## Hf(CN2)2 (No. 60)
Boltzmann equation in the hybrid HSE06 results
wave-like tunneling fraction of κ_L at room temperature from the Boltzmann transport equation with HSE06: 16.06 %
lattice thermal conductivity anisotropy ratio κ_max/κ_min at room temperature (BTE, HSE06): 1.65
lowest directional lattice thermal conductivity at room temperature from the Boltzmann transport equation with HSE06: 1.74 W/(m·K)
phonon ⟨Γ/ω⟩ at room temperature (HSE06, BTE): 3.46 %
orientation-averaged phonon thermal conductivity at room temperature calculated with the HSE06 hybrid functional: 2.2 W/(m·K)